First-principles data

compound, case, theory, remark, result
"Ru (0001), bare", "reaction C3H8ClSi* + H2O → SiMe3Cl + OH* at a full inhibitor layer of chlorotrimethylsilane (bound by SiMe3Cl → SiC3H8Cl* + ½ H2; 2.5 per nm²), 10 Pa gas pressure, 1.57 nm² cell", transition-state theory on r2SCAN+rVV10, this method missed its lab check on layers' densities and losses; a barrierless path may exist; a higher saddle may lie on the way; includes a rearrangement of the surface; other bonds change too; some of the layer's molecules broke further as it was packed; the loss may only thin the layer, "log10 of the net rate per site in s⁻¹, ignoring competing reactions (150 °C) 3.6; log10 of the net rate per site in s⁻¹, ignoring competing reactions (250 °C) 3.1; log10 of the net rate per site in s⁻¹, ignoring competing reactions (350 °C) 2.8; log10 of the net rate per site in s⁻¹, ignoring competing reactions (450 °C) 2.5"
"Cu (111), bare", "reaction [C8H18O3P]* + Ru(tmm)(CO)3 → [C8H18O3P]Ru(tmm)(CO)2* + CO (Ru(tmm)(CO)3 = tricarbonyl(trimethylenemethane)ruthenium) at a full inhibitor layer of octylphosphonic acid (bound by OctPO3H2 → PC8H18O3* + ½ H2; 5.4 per nm²), less one molecule per cell,, 10 Pa gas pressure, 1.48 nm² cell", transition-state theory on r2SCAN+rVV10, "not checked against measurements; from a constrained structure, not a true saddle; its electronic state is in doubt; the final products' energy is unknown; the reference layer relaxed to a lower form; with estimated vibrations", "log10 of the net rate per site in s⁻¹, ignoring competing reactions (150 °C) -42.3; log10 of the net rate per site in s⁻¹, ignoring competing reactions (250 °C) -34.4; log10 of the net rate per site in s⁻¹, ignoring competing reactions (350 °C) -29.1"
H–Si(110) (every top-layer Si singly H-terminated), "reaction Si-H* + MoCl5 → Si-MoCl4* + HCl, 10 Pa gas pressure, 1.25 nm² cell", transition-state theory on rev-vdW-DF2//r2SCAN+rVV10, this method missed its lab check on sticking probabilities; a spin crossing wasn't calculated, "log10 of the net rate per site in s⁻¹, ignoring competing reactions (150 °C) -8.4; log10 of the net rate per site in s⁻¹, ignoring competing reactions (250 °C) -6.3; log10 of the net rate per site in s⁻¹, ignoring competing reactions (350 °C) -4.9; log10 of the net rate per site in s⁻¹, ignoring competing reactions (450 °C) -3.9"
"Mo (110), bare", "reaction Mo(CO)6 → Mo(CO)5* + CO* at a full inhibitor layer of (dimethylamino)dimethyl(octyl)silane (bound by SiMe2(nOct)(NMe2) → SiC12H28N* + ½ H2; 2.6 per nm²), 10 Pa gas pressure, 1.54 nm² cell", transition-state theory on optB88-vdW//r2SCAN+rVV10, "not checked against measurements; from a constrained structure, not a true saddle; other bonds change too; the final products' energy is unknown; the inhibitors move aside, over an unknown barrier; the top may be a constrained point on the way into the layer; with estimated vibrations", "log10 of the net rate per site in s⁻¹, ignoring competing reactions (150 °C) -37.8; log10 of the net rate per site in s⁻¹, ignoring competing reactions (250 °C) -31.2; log10 of the net rate per site in s⁻¹, ignoring competing reactions (350 °C) -26.7"